{"compound": "a-Zr0.3333O0.6667", "system": "Hf replacing Zr, mean over sites", "method": "r²SCAN", "remark": "the same calculation in HSE06 failed its lab check; a learned potential made the glass", "(0/1+) thermodynamic transition level above the valence band edge [eV]": 0.24, "(1-/0) thermodynamic transition level above the valence band edge [eV]": 3.81}
{"compound": "a-La0.4O0.6", "system": "Ru replacing La, mean over sites", "method": "HSE", "remark": "this method failed its lab check; a learned potential made the glass", "(2+/3+) thermodynamic transition level above the valence band edge [eV]": 0.62, "(2+/3+) thermodynamic transition level below the conduction band edge [eV]": 4.16, "(1+/2+) thermodynamic transition level above the valence band edge [eV]": 2.03, "(1+/2+) thermodynamic transition level below the conduction band edge [eV]": 2.75, "(0/1+) thermodynamic transition level above the valence band edge [eV]": 2.38, "(0/1+) thermodynamic transition level below the conduction band edge [eV]": 2.40}
{"compound": "a-Ti0.3333O0.6667", "system": "Ir replacing Ti, mean over sites", "method": "r²SCAN", "remark": "the same calculation in HSE06 failed its lab check; a learned potential made the glass", "(0/1+) thermodynamic transition level above the valence band edge [eV]": 1.40, "(1-/0) thermodynamic transition level above the valence band edge [eV]": 1.75, "(2-/1-) thermodynamic transition level above the valence band edge [eV]": 2.89, "(3-/2-) thermodynamic transition level above the valence band edge [eV]": 2.80, "(3-/1-) thermodynamic transition level above the valence band edge [eV]": 2.85}
{"compound": "amorphous Al2SiO5", "system": "Cu on Al's site, mean over sites", "method": "HSE", "remark": "this method failed its lab check; a learned potential made the glass; HSE06 spreads holes too much in silica", "(1-/0) thermodynamic transition level above the valence band edge [eV]": 1.38, "(1-/0) thermodynamic transition level below the conduction band edge [eV]": 4.36, "(2-/1-) thermodynamic transition level above the valence band edge [eV]": 4.28, "(2-/1-) thermodynamic transition level below the conduction band edge [eV]": 1.45}
{"compound": "a-Y0.4O0.6", "system": "Be replacing Y, mean over sites", "method": "HSE", "remark": "this method failed its lab check; a learned potential made the glass", "(1-/0) thermodynamic transition level above the valence band edge [eV]": 0.92, "(1-/0) thermodynamic transition level below the conduction band edge [eV]": 4.28}
{"compound": "a-Al0.25Hf0.125O0.625", "system": "P replacing Al, mean over sites", "method": "HSE", "remark": "this method failed its lab check; a learned potential made the glass", "(1+/2+) thermodynamic transition level above the valence band edge [eV]": 4.51, "(1+/2+) thermodynamic transition level below the conduction band edge [eV]": 1.22, "(0/1+) thermodynamic transition level above the valence band edge [eV]": 2.58, "(0/1+) thermodynamic transition level below the conduction band edge [eV]": 3.15, "(1-/0) thermodynamic transition level above the valence band edge [eV]": 5.16, "(1-/0) thermodynamic transition level below the conduction band edge [eV]": 0.57}
{"compound": "a-Na0.2222Si0.2222O0.5556", "system": "Ce replacing Si, mean over sites", "method": "HSE", "remark": "this method failed its lab check; a learned potential made the glass; HSE06 spreads holes too much in silica; the carrier often lies away from the defect", "(0/1+) thermodynamic transition level above the valence band edge [eV]": 0.42, "(0/1+) thermodynamic transition level below the conduction band edge [eV]": 4.79}
{"compound": "a-Ta0.2857O0.7143", "system": "Yb replacing Ta, mean over sites", "method": "r²SCAN", "remark": "the same calculation in HSE06 failed its lab check; a learned potential made the glass", "(1-/0) thermodynamic transition level above the valence band edge [eV]": 0.86, "(2-/1-) thermodynamic transition level above the valence band edge [eV]": 0.58, "(3-/2-) thermodynamic transition level above the valence band edge [eV]": 3.44, "(2-/0) thermodynamic transition level above the valence band edge [eV]": 0.72}
{"compound": "amorphous Ga2O3", "system": "Cl on O's site, mean over sites", "method": "r²SCAN", "remark": "the same calculation in HSE06 failed its lab check; a learned potential made the glass; only 2 of 6 sites gave a value", "(0/1+) thermodynamic transition level above the valence band edge [eV]": 3.11, "(1-/0) thermodynamic transition level above the valence band edge [eV]": 2.51}
{"compound": "a-Ge0.3333O0.6667", "system": "Gd replacing Ge, mean over sites", "method": "HSE", "remark": "this method failed its lab check; a learned potential made the glass", "(1-/0) thermodynamic transition level above the valence band edge [eV]": 2.14, "(1-/0) thermodynamic transition level below the conduction band edge [eV]": 3.09}
{"compound": "amorphous In2O3", "system": "Mg on In's site, mean over sites", "method": "r²SCAN", "remark": "the same calculation in HSE06 failed its lab check; a learned potential made the glass", "(1-/0) thermodynamic transition level above the valence band edge [eV]": 0.22}
{"compound": "a-In0.1429Ga0.1429Zn0.1429O0.5714", "system": "Te replacing Ga, mean over sites", "method": "r²SCAN", "remark": "the same calculation in HSE06 failed its lab check; a learned potential made the glass", "(2+/3+) thermodynamic transition level above the valence band edge [eV]": 0.89, "(1+/2+) thermodynamic transition level above the valence band edge [eV]": 0.25, "(1+/3+) thermodynamic transition level above the valence band edge [eV]": 0.57}
{"compound": "a-Hf0.1667Si0.1667O0.6667", "system": "K interstitial defect, mean over sites", "method": "r²SCAN", "remark": "the same calculation in HSE06 failed its lab check; a learned potential made the glass", "(0/1+) thermodynamic transition level above the valence band edge [eV]": 4.24}
{"compound": "a-Si–N (42.9 at.% Si and 57.1 at.% N)", "system": "Pb replacing Si, mean over sites", "method": "r²SCAN", "remark": "the same calculation in HSE06 failed its lab check in oxides; a learned potential made the glass", "(0/1+) thermodynamic transition level above the valence band edge [eV]": -0.05, "(1-/0) thermodynamic transition level above the valence band edge [eV]": 1.17, "(2-/1-) thermodynamic transition level above the valence band edge [eV]": 1.18, "(2-/0) thermodynamic transition level above the valence band edge [eV]": 1.18}
{"compound": "a-Si0.3333O0.6667", "system": "Sn replacing Si, mean over sites", "method": "HSE", "remark": "this method failed its lab check; a learned potential made the glass; HSE06 spreads holes too much in silica", "(0/1+) thermodynamic transition level above the valence band edge [eV]": 0.07, "(0/1+) thermodynamic transition level below the conduction band edge [eV]": 7.43, "(1-/0) thermodynamic transition level above the valence band edge [eV]": 5.56, "(1-/0) thermodynamic transition level below the conduction band edge [eV]": 1.93, "(2-/1-) thermodynamic transition level above the valence band edge [eV]": 5.87, "(2-/1-) thermodynamic transition level below the conduction band edge [eV]": 1.62}
{"compound": "a-Hf0.1818Si0.1818N0.1818O0.4545", "system": "K interstitial defect, mean over sites", "method": "HSE", "remark": "this method failed its lab check in oxides; a learned potential made the glass; the carrier often lies away from the defect", "(0/1+) thermodynamic transition level above the valence band edge [eV]": 3.61, "(0/1+) thermodynamic transition level below the conduction band edge [eV]": 0.77}
{"compound": "a-Sc0.4O0.6", "system": "Al interstitial defect, mean over sites", "method": "HSE", "remark": "this method failed its lab check; a learned potential made the glass", "(2+/3+) thermodynamic transition level above the valence band edge [eV]": 4.60, "(2+/3+) thermodynamic transition level below the conduction band edge [eV]": 0.85, "(1+/2+) thermodynamic transition level above the valence band edge [eV]": 3.96, "(1+/2+) thermodynamic transition level below the conduction band edge [eV]": 1.49, "(1+/3+) thermodynamic transition level above the valence band edge [eV]": 4.28, "(1+/3+) thermodynamic transition level below the conduction band edge [eV]": 1.17}
{"compound": "a-Al0.4O0.6", "system": "C replacing O, mean over sites", "method": "HSE", "remark": "this method failed its lab check; a learned potential made the glass", "(1+/2+) thermodynamic transition level above the valence band edge [eV]": 2.78, "(1+/2+) thermodynamic transition level below the conduction band edge [eV]": 2.68, "(0/1+) thermodynamic transition level above the valence band edge [eV]": 2.91, "(0/1+) thermodynamic transition level below the conduction band edge [eV]": 2.55, "(1-/0) thermodynamic transition level above the valence band edge [eV]": 3.06, "(1-/0) thermodynamic transition level below the conduction band edge [eV]": 2.41}
{"compound": "a-As0.4Se0.6", "system": "holes trapped by the film itself, mean over sites", "method": "HSE", "remark": "this method missed its lab check; a learned potential made the glass", "(1+/2+) thermodynamic transition level above the valence band edge [eV]": 0.48, "(1+/2+) thermodynamic transition level below the conduction band edge [eV]": 1.42, "(0/1+) thermodynamic transition level above the valence band edge [eV]": 0.14, "(0/1+) thermodynamic transition level below the conduction band edge [eV]": 1.77, "(0/2+) thermodynamic transition level above the valence band edge [eV]": 0.31, "(0/2+) thermodynamic transition level below the conduction band edge [eV]": 1.59}
{"compound": "a-Hf0.3333O0.6667", "system": "B interstitial defect, mean over sites", "method": "r²SCAN", "remark": "the same calculation in HSE06 failed its lab check; a learned potential made the glass", "(2+/3+) thermodynamic transition level above the valence band edge [eV]": 3.61, "(1+/2+) thermodynamic transition level above the valence band edge [eV]": 2.94, "(1+/3+) thermodynamic transition level above the valence band edge [eV]": 3.27}
{"compound": "a-Zr0.1667Si0.1667O0.6667", "system": "Nb replacing Zr, mean over sites", "method": "r²SCAN", "remark": "the same calculation in HSE06 failed its lab check; a learned potential made the glass", "(0/1+) thermodynamic transition level above the valence band edge [eV]": 3.04, "(1-/0) thermodynamic transition level above the valence band edge [eV]": 3.80}
{"compound": "amorphous SrTiO3", "system": "As on Ti's site, mean over sites", "method": "r²SCAN", "remark": "the same calculation in HSE06 failed its lab check; a learned potential made the glass", "(0/1+) thermodynamic transition level above the valence band edge [eV]": 2.91, "(1-/0) thermodynamic transition level above the valence band edge [eV]": 1.46, "(1-/1+) thermodynamic transition level above the valence band edge [eV]": 2.19}
{"compound": "a-Nb0.2857O0.7143", "system": "O vacancy, mean over sites", "method": "HSE", "remark": "this method failed its lab check; a learned potential made the glass", "(1+/2+) thermodynamic transition level above the valence band edge [eV]": 3.83, "(1+/2+) thermodynamic transition level below the conduction band edge [eV]": 0.48}
{"compound": "a-W0.25O0.75", "system": "Sb replacing W, mean over sites", "method": "HSE", "remark": "this method failed its lab check; a learned potential made the glass", "(1-/0) thermodynamic transition level above the valence band edge [eV]": 1.37, "(1-/0) thermodynamic transition level below the conduction band edge [eV]": 2.40, "(2-/1-) thermodynamic transition level above the valence band edge [eV]": 3.49, "(2-/1-) thermodynamic transition level below the conduction band edge [eV]": 0.27, "(3-/2-) thermodynamic transition level above the valence band edge [eV]": 2.43, "(3-/2-) thermodynamic transition level below the conduction band edge [eV]": 1.34}
{"compound": "a-Te0.3333O0.6667", "system": "C replacing O, mean over sites", "method": "HSE", "remark": "this method failed its lab check; a learned potential made the glass", "(0/2+) thermodynamic transition level above the valence band edge [eV]": 2.03, "(0/2+) thermodynamic transition level below the conduction band edge [eV]": 1.89, "(2-/0) thermodynamic transition level above the valence band edge [eV]": 2.42, "(2-/0) thermodynamic transition level below the conduction band edge [eV]": 1.51}
{"compound": "amorphous ZnSnO3", "system": "Cl on O's site, mean over sites", "method": "HSE", "remark": "this method failed its lab check; a learned potential made the glass; only 3 of 6 sites gave a value; often metastable; the carrier often lies away from the defect", "(0/1+) thermodynamic transition level above the valence band edge [eV]": 3.04, "(0/1+) thermodynamic transition level below the conduction band edge [eV]": -0.51}
{"compound": "a-Al0.2857Mg0.1429O0.5714", "system": "Nb replacing Al, mean over sites", "method": "HSE", "remark": "this method failed its lab check; a learned potential made the glass", "(1+/2+) thermodynamic transition level above the valence band edge [eV]": 3.06, "(1+/2+) thermodynamic transition level below the conduction band edge [eV]": 2.12, "(0/1+) thermodynamic transition level above the valence band edge [eV]": 3.98, "(0/1+) thermodynamic transition level below the conduction band edge [eV]": 1.19, "(1-/0) thermodynamic transition level above the valence band edge [eV]": 4.75, "(1-/0) thermodynamic transition level below the conduction band edge [eV]": 0.43}
{"compound": "a-La0.2Al0.2O0.6", "system": "H replacing O, mean over sites", "method": "r²SCAN", "remark": "the same calculation in HSE06 failed its lab check; a learned potential made the glass", "(0/1+) thermodynamic transition level above the valence band edge [eV]": 3.93, "(1-/0) thermodynamic transition level above the valence band edge [eV]": 3.77, "(1-/1+) thermodynamic transition level above the valence band edge [eV]": 3.85}
{"compound": "amorphous Zr2Al2O7", "system": "F on O's site, mean over sites", "method": "HSE", "remark": "this method failed its lab check; a learned potential made the glass; the carrier often lies away from the defect", "(0/1+) thermodynamic transition level above the valence band edge [eV]": 4.42, "(0/1+) thermodynamic transition level below the conduction band edge [eV]": 0.85, "(1-/0) thermodynamic transition level above the valence band edge [eV]": 4.81, "(1-/0) thermodynamic transition level below the conduction band edge [eV]": 0.46, "(1-/1+) thermodynamic transition level above the valence band edge [eV]": 4.62, "(1-/1+) thermodynamic transition level below the conduction band edge [eV]": 0.65}
{"compound": "a-Ge0.2As0.3Se0.5", "system": "holes trapped by the film itself, mean over sites", "method": "r²SCAN", "remark": "the same calculation in HSE06 missed its lab check; a learned potential made the glass", "(1+/2+) thermodynamic transition level above the valence band edge [eV]": 0.13, "(0/1+) thermodynamic transition level above the valence band edge [eV]": 0.04, "(0/2+) thermodynamic transition level above the valence band edge [eV]": 0.09}